First-principles data

crystal; case; method; lowest optical phonon at the zone centre (negative if imaginary) [cm⁻¹]
open-framework silicon (Si24); shear strain of +2.25% between the [010] and [001] directions; DFT-r2SCAN; 58.95